| Crystal | Symmetry | System | Method | Unit cell dimension a [Å] | c [Å] | ⟨dNN⟩ (dopant site, 6-fold coordination) [Å] | Relative change in mean atomic volume [%] |
|---|---|---|---|---|---|---|---|
| ScInN2 | P4/mmm | O substituting for N (next to 2 In and 4 Sc), 1 in 16 | DFT (PBE) | 3.252 | 4.667 | 2.365 | 0.277 |